r²SCAN+rVV10 run on C5H4N2O4Zn (P21/c) finished: mean Bader charge (Zn) = 1.40 e, mean Bader charge (C) = 1.08 e, mean Bader charge (O) = -1.26 e, mean Bader charge (N) = -1.35 e, mean Bader charge (H) = 0.23 e
r2SCAN run on monoclinic CrNi8Ir2 (C2/m, #12) finished: site moments (Cr) = -2.67 μB, site moments (Ir) = 0.48 μB